Relaxed structures from a DFT study of these cases:
- a Se vacancy with added 2 H near the interface of amorphous Al2O3 on monolayer WSe2
- a Se vacancy near the interface of amorphous Al2O3 on monolayer WSe2

They can include metastable forms and reference structures, such as a clean host or a free molecule. Learned potentials proposed many of the starting structures, and made any amorphous part.

A periodic cell (Al64H10O100Se31W16, charge -1, net moment 1 μB), relaxed in HSE06+D3(BJ):
221
Lattice="13.1978 0 0 0 11.4296 0 0 0 19.3007" pbc="T T T"
Se 10.1 0.711 1.439
Se 0.23 0.693 1.536
Se 6.763 0.718 1.512
Se 8.425 3.59 1.537
Se 11.734 9.239 1.492
Se 8.422 9.316 1.532
Se 3.479 0.709 1.565
Se 1.8 3.565 1.588
Se 5.103 3.581 1.56
Se 11.685 3.58 1.625
Se 0.146 6.397 1.585
Se 3.459 6.412 1.564
Se 6.779 6.431 1.567
Se 10.06 6.437 1.607
Se 1.825 9.265 1.567
Se 5.124 9.285 1.562
W 11.739 11.161 3.084
W 8.452 11.299 3.131
W 9.982 2.534 3.164
W 0.147 2.586 3.231
W 3.464 2.61 3.223
W 6.78 2.617 3.185
W 1.809 5.469 3.233
W 5.121 5.482 3.219
W 8.413 5.468 3.238
W 0.153 8.318 3.208
W 3.48 8.314 3.213
W 6.787 8.354 3.203
W 10.076 8.377 3.198
W 1.837 11.176 3.216
W 5.142 11.2 3.211
W 11.699 5.472 3.261
H 9.577 0.967 4.135
Se 0.117 0.665 4.823
Se 6.828 0.737 4.845
Se 1.819 9.26 4.85
Se 8.455 9.397 4.805
Se 11.7 9.355 4.834
Se 3.482 0.708 4.874
Se 8.419 3.517 4.869
Se 11.634 3.481 4.854
Se 1.798 3.554 4.881
Se 5.133 3.564 4.859
Se 0.156 6.424 4.894
Se 3.469 6.416 4.877
Se 6.771 6.449 4.872
Se 10.05 6.476 4.873
Se 5.133 9.288 4.859
H 10.553 0.849 5.798
H 1.508 8.325 7.176
H 1.712 0.041 7.34
Al 10.588 0.494 7.32
H 9.636 6.305 7.45
H 7.543 8.557 7.72
O 9.798 10.298 7.721
O 12.306 0.636 7.827
O 7.055 9.386 7.815
O 1.462 2.118 7.936
O 1.548 10.674 7.863
O 9.563 5.499 7.96
O 1.437 7.772 7.966
O 4.338 7.522 8.084
O 9.22 1.144 8.196
O 6.966 6.136 8.16
O 6.723 0.461 8.348
O 7.205 3.406 8.31
O 12.108 6.177 8.31
O 12.261 9.103 8.29
O 4.391 1.949 8.398
O 11.889 3.433 8.353
Al 8.178 10.95 8.396
Al 13.013 2.189 8.495
O 4.499 4.721 8.504
Al 5.42 8.955 8.493
O 4.326 10.325 8.611
Al 5.507 3.296 8.707
Al 12.961 7.541 8.706
Al 13.064 10.675 8.727
Al 11.071 4.872 8.826
Al 8.057 4.98 8.817
Al 5.459 6.317 8.898
Al 5.158 0.432 9.004
Al 2.833 7.404 8.992
Al 2.713 2.03 9.071
Al 8.433 2.368 9.082
Al 10.713 9.628 9.061
Al 2.556 10.332 9.381
O 9.452 3.751 9.528
O 2.349 5.916 9.763
O 5.992 8.014 9.836
O 10.02 8.323 9.933
O 11.63 10.901 9.914
O 2.852 0.523 10.041
Al 3.629 4.686 10.107
O 0.898 10.107 10.083
O 8.554 10.514 10.117
O 3.026 8.7 10.201
O 0.054 1.771 10.267
O 2.562 3.246 10.382
O 5.478 3.33 10.51
O 0.168 7.476 10.476
O 7.912 1.757 10.623
O 4.967 5.866 10.622
O 5.241 0.627 10.749
O 7.714 5.039 10.659
O 10.781 5.554 10.66
Al 1.093 6.033 11.082
Al 8.747 9.006 11.133
Al 12.073 0.711 11.179
Al 9.365 4.479 11.22
O 0.172 4.501 11.267
Al 10.88 7.31 11.3
Al 8.727 0.324 11.442
Al 0.09 9.284 11.423
Al 6.316 1.836 11.488
Al 0.993 2.838 11.496
Al 6.114 4.745 11.545
Al 5.906 7.754 11.522
Al 3.661 0.631 11.678
O 10.378 0.97 11.716
O 11.631 8.855 11.891
O 9.23 7.473 11.957
Al 3.119 8.695 11.985
O 7.081 8.98 12.004
O 10.553 3.515 12.168
Al 11.839 4.754 12.181
O 12.784 10.875 12.331
O 2.179 6.208 12.402
O 3.738 10.377 12.402
O 7.23 0.462 12.54
O 9.236 10.117 12.522
O 2.011 1.017 12.565
O 6.731 3.294 12.624
O 6.563 6.402 12.591
O 4.518 7.829 12.618
O 1.449 8.881 12.558
O 12.699 1.895 12.683
O 11.796 6.485 12.687
O 4.422 1.914 12.8
O 1.924 3.48 13.038
O 4.663 4.782 13.009
O 8.857 5.141 13.11
Al 8.227 6.776 13.125
Al 10.992 10.044 13.141
Al 10.734 1.97 13.246
Al 0.47 0.556 13.499
Al 7.575 9.701 13.581
Al 2.772 5.135 13.662
O 8.867 2.248 13.803
Al 8.059 3.794 13.837
O 12.344 4.308 13.828
Al 5.139 6.48 13.765
Al 2.876 1.992 13.881
Al 5.328 3.222 13.884
O 10.948 0.125 14.1
Al 7.649 1.039 14.125
Al 4.091 10.419 14.125
Al 0.619 3.585 14.347
Al 11.94 7.14 14.293
O 8.044 8.063 14.328
Al 1.326 9.035 14.289
O 11.106 8.743 14.449
O 5.722 10.015 14.604
O 0.657 10.607 14.738
O 6.691 4.337 14.826
O 3.704 6.227 14.788
O 3.026 9.148 14.841
O 8.078 10.918 14.793
O 3.476 0.495 14.864
O 6.277 1.836 14.908
O 1.099 1.914 14.863
O 3.805 3.236 14.931
O 0.353 7.716 14.943
O 11.123 2.372 15.009
O 1.549 4.954 14.986
Al 11.363 4.118 15.328
O 5.996 6.972 15.408
O 11.261 6.006 15.478
Al 10.795 0.708 15.768
O 9.582 4.247 15.936
Al 7.717 7.685 16.067
O 12.967 3.671 16.228
Al 10.72 8.999 16.178
Al 4.545 6.475 16.294
O 9.114 1.251 16.429
Al 5.923 10.208 16.368
Al 6.774 4.757 16.514
O 9.555 7.759 16.547
Al 8.39 10.969 16.542
Al 3.373 0.575 16.629
O 12.41 0.586 16.569
Al 0.445 1.921 16.649
Al 3.191 9.017 16.648
O 10.076 10.531 16.588
Al 0.364 10.639 16.552
Al 6.238 1.818 16.677
Al 3.785 3.535 16.682
Al 1.057 4.88 16.666
Al 9.816 5.988 16.666
Al 0.351 7.874 16.762
O 7.322 9.263 16.8
O 7.919 6.03 16.853
O 12.319 9.133 16.923
Al 9.12 2.884 16.996
O 5.003 4.848 16.955
O 1.51 9.232 17.009
O 4.229 10.441 16.954
O 6.748 0.205 17.07
O 1.674 0.571 17.085
O 4.49 1.927 17.142
O 7.302 3.163 17.221
O 2.202 3.714 17.32
O 3.909 7.65 17.316
O 0.566 6.332 17.436
O 10.676 5.548 18.137
O 10.36 2.942 18.221
H 11.585 5.857 18.18
O 12.982 2.298 18.388
H 11.998 2.5 18.368
H 10.552 3.897 18.373
H 0.232 2.95 18.939

A periodic cell (Al64H10O100Se31W16, charge -3, net moment 1 μB), relaxed in HSE06+D3(BJ):
221
Lattice="13.1978 0 0 0 11.4296 0 0 0 19.3007" pbc="T T T"
Se 10.261 0.632 1.427
Se 8.535 3.544 1.514
Se 11.907 9.146 1.518
Se 8.598 9.213 1.547
Se 0.367 0.6 1.579
Se 3.642 0.626 1.6
Se 6.936 0.651 1.554
Se 1.963 3.482 1.602
Se 5.254 3.5 1.578
Se 11.856 3.514 1.621
Se 0.323 6.326 1.6
Se 3.623 6.34 1.587
Se 6.931 6.352 1.579
Se 1.991 9.19 1.602
Se 5.294 9.215 1.592
Se 10.231 6.358 1.661
W 10.106 2.501 3.105
W 11.846 11.041 3.131
W 0.309 2.507 3.238
W 3.621 2.537 3.247
W 6.942 2.583 3.203
W 1.974 5.39 3.25
W 5.277 5.399 3.237
W 8.558 5.376 3.242
W 0.32 8.233 3.239
W 3.647 8.236 3.24
W 6.952 8.258 3.219
W 10.266 8.289 3.217
W 1.991 11.098 3.247
W 5.313 11.123 3.24
W 8.674 11.178 3.155
W 11.886 5.39 3.271
H 10.371 0.168 4.053
Se 0.247 0.587 4.838
Se 7.045 0.665 4.85
Se 11.761 3.388 4.833
Se 8.624 9.289 4.833
Se 3.65 0.632 4.9
Se 8.601 3.424 4.888
Se 1.951 3.474 4.894
Se 5.292 3.488 4.883
Se 0.327 6.332 4.918
Se 3.633 6.334 4.897
Se 6.935 6.357 4.887
Se 10.217 6.377 4.872
Se 1.986 9.178 4.878
Se 5.309 9.21 4.879
Se 11.866 9.246 4.885
H 10.447 1.006 5.827
H 1.504 8.203 7.101
H 1.719 11.29 7.151
Al 10.549 0.559 7.307
H 9.595 6.258 7.349
H 7.529 8.745 7.481
O 9.769 10.351 7.725
O 12.273 0.668 7.835
O 7.024 9.507 7.791
O 1.523 10.673 7.863
O 1.413 2.219 7.96
O 9.526 5.529 7.966
O 1.409 7.772 7.965
O 4.304 7.566 8.078
O 6.929 6.158 8.162
O 9.212 1.176 8.265
O 7.152 3.443 8.326
O 12.08 6.198 8.342
O 12.232 9.128 8.296
O 6.719 0.575 8.413
O 4.347 1.994 8.408
O 11.826 3.453 8.404
Al 5.404 8.999 8.449
Al 8.153 11.016 8.394
Al 12.968 2.226 8.494
O 4.456 4.776 8.516
O 4.315 10.374 8.609
Al 5.457 3.346 8.691
Al 12.935 7.569 8.695
Al 13.039 10.704 8.707
Al 11.023 4.905 8.827
Al 8.02 5.006 8.812
Al 5.425 6.362 8.88
Al 5.132 0.486 9.007
Al 2.805 7.427 8.989
Al 10.684 9.663 9.046
Al 2.668 2.071 9.069
Al 8.357 2.387 9.096
Al 2.535 10.367 9.361
O 9.385 3.78 9.537
O 2.344 5.947 9.794
O 5.975 8.073 9.804
O 9.982 8.371 9.935
O 11.61 10.916 9.92
O 2.815 0.557 10.034
Al 3.628 4.708 10.138
O 0.875 10.149 10.072
O 8.492 10.554 10.122
O 2.996 8.737 10.189
O 0.017 1.804 10.276
O 2.531 3.278 10.398
O 5.4 3.403 10.514
O 0.146 7.517 10.47
O 4.958 5.944 10.625
O 7.862 1.813 10.666
O 7.671 5.084 10.664
O 10.727 5.586 10.664
O 5.197 0.675 10.754
Al 1.058 6.069 11.079
Al 8.687 9.039 11.115
Al 12.038 0.735 11.172
Al 9.312 4.503 11.22
O 0.128 4.54 11.259
Al 10.83 7.347 11.293
Al 8.677 0.359 11.445
Al 0.051 9.328 11.407
Al 6.26 1.873 11.517
Al 0.955 2.884 11.479
Al 5.847 7.753 11.481
Al 6.086 4.789 11.552
Al 3.616 0.666 11.671
O 10.34 0.992 11.708
O 9.179 7.506 11.945
O 11.597 8.884 11.898
Al 3.077 8.744 11.97
O 7.022 8.989 11.99
O 10.511 3.545 12.164
Al 11.791 4.789 12.171
O 12.756 10.91 12.322
O 2.113 6.235 12.421
O 3.704 10.413 12.396
O 1.411 8.918 12.548
O 9.183 10.141 12.513
O 7.18 0.475 12.557
O 1.982 1.034 12.57
O 6.689 3.338 12.631
O 6.51 6.428 12.596
O 4.465 7.861 12.596
O 12.658 1.924 12.694
O 11.743 6.517 12.68
O 4.391 1.947 12.796
O 1.876 3.501 13.028
O 4.605 4.818 12.998
O 8.806 5.177 13.111
Al 8.173 6.811 13.111
Al 10.932 10.061 13.141
Al 10.691 1.996 13.231
Al 0.434 0.582 13.497
Al 7.507 9.735 13.56
Al 2.715 5.154 13.662
O 8.822 2.272 13.77
O 12.301 4.341 13.817
Al 5.072 6.523 13.751
Al 2.835 2.018 13.88
Al 5.292 3.261 13.883
Al 8.039 3.832 13.879
O 10.899 0.142 14.094
Al 7.623 1.06 14.141
Al 4.044 10.444 14.121
Al 0.563 3.592 14.337
Al 11.881 7.163 14.29
O 7.988 8.095 14.313
Al 1.278 9.052 14.282
O 11.04 8.762 14.45
O 5.676 10.038 14.594
O 0.615 10.627 14.726
O 6.628 4.362 14.828
O 3.64 6.256 14.777
O 2.98 9.172 14.831
O 8.033 10.924 14.787
O 3.445 0.523 14.861
O 1.074 1.935 14.858
O 6.245 1.862 14.909
O 3.766 3.261 14.92
O 0.293 7.739 14.93
O 11.07 2.396 14.985
O 1.504 4.95 14.984
Al 11.31 4.136 15.313
O 5.918 7.025 15.38
O 11.182 6.017 15.455
Al 10.761 0.739 15.761
O 9.481 4.25 15.851
Al 7.646 7.715 16.042
O 12.902 3.689 16.211
Al 10.667 9.02 16.186
Al 4.484 6.503 16.28
O 9.04 1.275 16.366
Al 5.877 10.225 16.361
O 12.387 0.626 16.538
Al 6.703 4.764 16.521
O 9.493 7.779 16.536
Al 0.323 10.671 16.544
Al 8.344 10.986 16.536
Al 3.337 0.589 16.629
Al 9.717 6 16.611
Al 3.142 9.04 16.646
O 10.036 10.562 16.589
Al 6.198 1.834 16.68
Al 0.456 1.965 16.675
Al 3.722 3.536 16.671
Al 0.998 4.875 16.663
O 7.831 6.06 16.792
Al 0.312 7.89 16.762
O 7.273 9.284 16.789
O 4.925 4.867 16.94
O 12.273 9.147 16.91
O 4.187 10.458 16.941
Al 9.071 2.9 16.969
O 1.462 9.259 16.987
O 6.702 0.22 17.058
O 1.644 0.573 17.072
O 4.45 1.944 17.13
O 7.254 3.183 17.217
O 2.103 3.616 17.254
O 3.876 7.683 17.307
O 0.656 6.367 17.402
O 10.375 2.886 18.112
O 10.484 5.453 18.061
H 10.532 3.836 18.332
O 12.964 2.27 18.385
H 11.975 2.442 18.359
H 10.509 5.999 18.85
H 0.162 2.848 19.047

A periodic cell (Al64H10O100Se31W16, charge -2, net moment 2 μB), relaxed in HSE06+D3(BJ):
221
Lattice="13.1978 0 0 0 11.4296 0 0 0 19.3007" pbc="T T T"
Se 11.063 1.158 1.444
Se 9.43 9.723 1.44
Se 1.217 1.183 1.518
Se 4.471 1.19 1.514
Se 7.755 1.2 1.458
Se 2.841 4.042 1.53
Se 6.143 4.033 1.535
Se 12.743 4.059 1.548
Se 1.183 6.896 1.548
Se 4.494 6.874 1.514
Se 7.8 6.868 1.515
Se 6.135 9.745 1.488
Se 2.828 9.755 1.515
Se 12.743 9.766 1.485
Se 9.423 4.036 1.554
Se 11.095 6.895 1.562
W 6.138 0.235 3.135
W 9.418 0.214 3.055
W 12.706 0.266 3.11
W 11.094 3.023 3.128
W 4.488 8.789 3.146
W 7.803 8.797 3.133
W 11.084 8.836 3.147
W 2.839 0.228 3.175
W 1.195 3.081 3.182
W 4.486 3.086 3.183
W 7.795 3.062 3.183
W 2.852 5.941 3.185
W 6.147 5.942 3.18
W 9.438 5.931 3.195
W 12.732 5.937 3.204
W 1.173 8.825 3.171
H 11.46 1.348 4.051
Se 7.836 1.139 4.789
Se 1.137 1.168 4.816
Se 4.503 1.17 4.822
Se 2.836 4.032 4.843
Se 6.15 4.03 4.833
Se 9.478 3.969 4.821
Se 12.701 3.976 4.832
Se 1.188 6.912 4.815
Se 4.505 6.9 4.822
Se 7.795 6.915 4.829
Se 11.08 6.93 4.829
Se 2.848 9.746 4.811
Se 6.146 9.757 4.766
Se 9.454 9.816 4.766
Se 12.689 9.837 4.801
H 10.371 1.594 5.976
H 1.179 7.408 7.034
H 1.56 10.986 7.018
Al 10.608 1.474 7.516
H 9.309 6.182 7.457
H 7.232 8.723 7.595
O 9.221 9.851 7.726
O 12.194 0.615 7.814
O 6.621 9.43 7.837
O 1.313 10.497 7.806
O 1.273 2.3 8.036
O 9.258 5.375 7.967
O 1.091 7.494 8
O 4.009 7.422 8.12
O 6.643 5.965 8.169
O 11.944 8.872 8.177
O 9.129 1.009 8.344
O 11.382 3.013 8.256
O 6.888 3.287 8.322
O 4.165 1.85 8.427
O 11.891 5.809 8.368
Al 7.979 10.833 8.42
O 6.647 0.587 8.475
Al 5.087 8.851 8.534
Al 12.878 2.104 8.57
O 4.163 4.642 8.574
O 4.098 10.296 8.63
Al 12.769 10.474 8.553
Al 5.204 3.247 8.749
Al 12.601 7.3 8.698
Al 7.752 4.828 8.829
Al 10.685 4.638 8.852
Al 5.158 6.224 8.918
Al 10.38 9.445 8.893
Al 5.006 0.368 9.003
Al 2.507 7.277 9.03
Al 2.51 1.964 9.131
Al 7.984 2.1 9.075
Al 2.279 10.256 9.344
O 9.128 3.581 9.505
O 5.71 7.897 9.835
O 11.333 10.722 9.754
O 2.079 5.827 9.897
O 9.824 8.234 9.999
O 0.587 9.963 9.96
O 2.535 0.431 10.061
Al 3.366 4.593 10.22
O 2.738 8.623 10.181
O 8.214 10.421 10.187
O 12.905 1.735 10.332
O 2.318 3.139 10.469
O 12.949 7.339 10.486
O 5.174 3.26 10.554
O 4.979 0.531 10.744
O 7.629 1.698 10.739
O 7.439 4.92 10.674
O 10.475 5.402 10.68
O 4.722 5.796 10.67
Al 11.738 0.493 11
Al 0.758 5.952 11.148
Al 8.473 8.897 11.149
Al 9.066 4.308 11.221
O 13.072 4.399 11.305
Al 10.66 7.241 11.323
Al 13.002 9.29 11.405
Al 8.421 0.222 11.489
Al 5.611 7.576 11.518
Al 5.997 1.73 11.589
Al 0.727 2.755 11.552
Al 5.856 4.641 11.592
Al 3.406 0.514 11.681
O 10.142 0.825 11.71
O 8.995 7.381 11.997
Al 2.847 8.605 11.97
O 6.791 8.807 12.018
O 11.389 8.84 12.009
O 10.287 3.359 12.16
Al 11.524 4.652 12.21
O 12.661 10.945 12.169
O 3.508 10.254 12.389
O 1.818 6.131 12.488
O 1.168 8.812 12.514
O 6.922 0.327 12.598
O 1.834 0.886 12.608
O 6.286 6.266 12.632
O 4.216 7.695 12.614
O 8.904 10.001 12.57
O 6.471 3.208 12.668
O 11.515 6.396 12.694
O 4.236 1.791 12.804
O 12.644 2.001 12.889
O 1.711 3.361 13.032
O 4.379 4.67 13.023
O 8.593 5.015 13.125
Al 7.96 6.659 13.129
Al 10.439 1.845 13.245
Al 10.567 9.843 13.264
Al 0.273 0.461 13.475
Al 7.223 9.56 13.604
Al 2.418 5.005 13.696
O 8.591 2.108 13.776
Al 4.817 6.353 13.782
Al 2.648 1.879 13.915
Al 5.08 3.129 13.921
Al 7.811 3.68 13.898
O 12.013 4.279 13.88
Al 3.826 10.279 14.119
O 10.705 11.406 14.092
Al 7.388 0.901 14.177
Al 0.245 3.323 14.22
Al 11.633 6.979 14.334
Al 1.032 8.895 14.259
O 7.746 7.923 14.354
O 10.744 8.56 14.526
O 5.456 9.857 14.601
O 0.366 10.475 14.693
O 3.373 6.075 14.812
O 2.741 9.014 14.813
O 7.795 10.76 14.816
O 3.263 0.358 14.871
O 6.026 1.714 14.948
O 0.941 1.784 14.922
O 6.412 4.209 14.868
O 0.048 7.589 14.925
O 10.829 2.241 14.981
O 3.57 3.099 14.954
O 1.192 4.715 14.961
Al 11.069 3.986 15.373
O 5.657 6.855 15.415
O 10.931 5.883 15.543
Al 10.552 0.586 15.77
O 9.25 4.096 15.92
Al 7.397 7.546 16.083
O 12.608 3.498 16.277
Al 4.224 6.325 16.312
Al 10.42 8.838 16.264
O 8.817 1.115 16.376
Al 5.65 10.067 16.375
O 12.175 0.479 16.546
Al 0.103 10.516 16.531
Al 3.111 0.413 16.632
Al 6.455 4.599 16.562
Al 0.715 4.682 16.63
O 9.229 7.624 16.632
Al 2.906 8.869 16.629
O 9.812 10.408 16.61
Al 8.117 10.829 16.558
Al 5.953 1.673 16.711
Al 0.275 1.823 16.692
Al 3.464 3.36 16.698
Al 9.468 5.847 16.69
O 7.577 5.895 16.847
Al 0.081 7.718 16.755
O 7.034 9.123 16.82
O 12.04 8.97 16.945
O 3.96 10.279 16.943
Al 8.823 2.732 16.999
O 4.672 4.693 16.982
O 1.227 9.092 16.966
O 6.471 0.061 17.089
O 1.425 0.381 17.093
O 4.205 1.773 17.165
O 7.011 3.017 17.262
O 1.827 3.419 17.259
O 3.606 7.51 17.328
O 0.397 6.181 17.389
O 10.119 2.723 18.153
O 10.199 5.323 18.176
H 11.761 2.226 18.337
O 12.749 2.091 18.421
H 10.29 3.666 18.377
H 10.641 5.953 18.745
H 13.077 2.839 18.939

A periodic cell (Al64H10O100Se31W16, charge -4), relaxed in HSE06+D3(BJ):
221
Lattice="13.1978 0 0 0 11.4296 0 0 0 19.3007" pbc="T T T"
Se 10.923 0.942 1.346
Se 9.243 9.473 1.401
Se 1.112 0.955 1.477
Se 4.333 0.973 1.516
Se 7.679 0.971 1.503
Se 2.671 3.843 1.512
Se 5.944 3.827 1.493
Se 9.21 3.869 1.475
Se 0.995 6.679 1.542
Se 4.31 6.67 1.512
Se 7.61 6.663 1.509
Se 10.935 6.66 1.541
Se 2.652 9.54 1.522
Se 5.96 9.543 1.483
Se 12.551 9.601 1.531
Se 12.526 3.786 1.608
W 9.433 11.312 3.049
W 5.996 0.019 3.13
W 12.586 0.223 3.086
W 10.708 2.752 3.082
W 7.618 2.945 3.145
W 4.32 8.581 3.144
W 7.625 8.592 3.123
W 10.833 8.575 3.124
W 2.685 0.018 3.176
W 1.092 2.808 3.167
W 4.316 2.888 3.171
W 2.665 5.736 3.183
W 5.956 5.714 3.165
W 9.268 5.713 3.17
W 12.557 5.719 3.201
W 1 8.598 3.167
H 10.901 0.919 3.908
Se 7.779 0.937 4.702
Se 12.464 3.666 4.73
Se 12.482 9.688 4.719
Se 4.367 0.967 4.813
Se 2.668 3.827 4.839
Se 5.967 3.819 4.829
Se 9.26 3.781 4.843
Se 0.999 6.694 4.83
Se 4.33 6.688 4.813
Se 7.615 6.695 4.8
Se 10.905 6.696 4.824
Se 2.669 9.526 4.805
Se 5.976 9.552 4.764
Se 9.284 9.554 4.807
Se 0.997 0.964 4.858
H 10.419 1.54 5.979
H 1.224 7.343 7.02
H 1.617 10.922 6.962
H 9.387 6.132 7.333
Al 10.661 1.499 7.51
H 7.304 8.873 7.476
O 6.71 9.544 7.832
O 9.314 9.955 7.754
O 1.384 10.537 7.814
O 12.256 0.66 7.856
O 9.331 5.414 7.964
O 1.162 7.505 7.984
O 1.323 2.387 8.067
O 4.087 7.507 8.122
O 6.723 6.042 8.197
O 12.019 8.911 8.21
O 11.424 3.051 8.271
O 9.197 1.081 8.399
O 4.229 1.937 8.45
O 6.95 3.365 8.358
O 11.971 5.838 8.426
Al 8.054 10.923 8.426
O 6.72 0.682 8.514
Al 5.176 8.937 8.507
Al 12.928 2.162 8.575
O 4.233 4.739 8.592
Al 12.846 10.518 8.556
Al 5.264 3.338 8.747
Al 12.68 7.338 8.703
O 4.178 10.376 8.651
Al 7.826 4.899 8.841
Al 10.742 4.674 8.853
Al 5.233 6.312 8.918
Al 10.456 9.495 8.904
Al 5.075 0.456 9.017
Al 2.581 7.335 9.018
Al 2.57 2.041 9.14
Al 8.035 2.167 9.101
Al 2.355 10.325 9.34
O 9.186 3.652 9.539
O 5.786 7.998 9.828
O 11.411 10.752 9.786
O 2.181 5.896 9.928
O 9.866 8.302 10.013
O 0.664 10.045 9.977
O 2.603 0.502 10.065
O 2.797 8.686 10.177
O 8.246 10.497 10.204
O 12.96 1.806 10.349
Al 3.473 4.651 10.255
O 2.386 3.209 10.489
O 13.039 7.412 10.492
O 5.199 3.375 10.568
O 7.503 5.001 10.694
O 10.522 5.474 10.705
O 4.818 5.904 10.686
O 5.042 0.623 10.761
O 7.679 1.78 10.774
Al 11.8 0.553 11
Al 0.836 6.02 11.149
Al 8.506 8.969 11.147
Al 9.115 4.376 11.252
O 13.134 4.473 11.31
Al 10.694 7.307 11.334
Al 13.055 9.359 11.402
Al 8.467 0.293 11.503
Al 5.65 7.623 11.501
Al 6.057 1.807 11.636
Al 0.786 2.829 11.555
Al 5.937 4.716 11.618
Al 3.467 0.591 11.686
O 10.199 0.887 11.708
O 9.036 7.459 12.01
Al 2.897 8.681 11.964
O 6.827 8.864 12.023
O 11.445 8.902 12.022
O 10.351 3.429 12.173
Al 11.583 4.728 12.207
O 12.719 11.014 12.181
O 3.562 10.327 12.393
O 1.861 6.201 12.513
O 1.221 8.883 12.519
O 6.976 0.39 12.631
O 1.899 0.952 12.617
O 4.261 7.767 12.614
O 8.947 10.065 12.572
O 6.532 3.291 12.696
O 6.332 6.336 12.656
O 11.559 6.469 12.703
O 4.298 1.863 12.819
O 12.707 2.07 12.903
O 1.768 3.427 13.041
O 4.417 4.748 13.03
O 8.647 5.095 13.135
Al 8.002 6.731 13.136
Al 10.482 1.907 13.237
Al 10.606 9.904 13.267
Al 0.336 0.53 13.482
Al 7.253 9.632 13.6
O 8.647 2.175 13.749
Al 2.472 5.067 13.705
Al 4.856 6.433 13.787
Al 2.71 1.95 13.925
Al 5.154 3.212 13.937
O 12.075 4.353 13.877
Al 7.946 3.78 14.029
O 10.735 0.036 14.095
Al 3.865 10.344 14.127
Al 7.467 0.971 14.213
Al 0.298 3.384 14.23
Al 11.661 7.045 14.341
Al 1.072 8.954 14.263
O 7.78 7.992 14.359
O 10.769 8.624 14.537
O 5.491 9.916 14.61
O 0.414 10.537 14.693
O 3.415 6.151 14.818
O 2.78 9.079 14.822
O 7.834 10.802 14.823
O 3.318 0.426 14.883
O 1.005 1.847 14.926
O 6.449 4.29 14.889
O 0.074 7.654 14.929
O 6.09 1.787 14.965
O 10.868 2.305 14.969
O 3.631 3.17 14.963
O 1.251 4.774 14.972
Al 11.109 4.04 15.351
O 5.686 6.943 15.425
O 10.922 5.921 15.514
Al 10.59 0.657 15.77
O 9.181 4.127 15.772
Al 7.418 7.618 16.081
O 8.805 1.18 16.299
O 12.649 3.558 16.252
Al 4.256 6.395 16.32
Al 10.448 8.917 16.278
Al 5.681 10.125 16.386
O 12.223 0.549 16.52
Al 0.142 10.586 16.533
Al 3.154 0.474 16.647
Al 0.749 4.734 16.635
Al 6.476 4.663 16.589
O 9.261 7.692 16.627
Al 2.937 8.937 16.644
O 9.846 10.491 16.625
Al 8.143 10.883 16.567
Al 5.99 1.732 16.729
Al 0.34 1.895 16.709
Al 3.501 3.419 16.709
Al 9.47 5.916 16.654
O 7.604 5.963 16.83
Al 0.112 7.788 16.769
O 7.069 9.187 16.826
O 12.073 9.043 16.935
Al 8.832 2.788 16.95
O 4.697 4.764 16.989
O 1.257 9.155 16.962
O 3.996 10.339 16.95
O 6.501 0.118 17.09
O 1.469 0.432 17.086
O 4.244 1.837 17.169
O 1.85 3.446 17.236
O 7.043 3.083 17.27
O 3.633 7.575 17.332
O 0.428 6.24 17.365
O 10.204 2.734 17.99
O 10.195 5.283 18.081
H 11.808 2.199 18.324
H 10.361 3.661 18.283
O 12.796 2.115 18.405
H 10.438 5.843 18.825
H 13.063 2.805 19.041
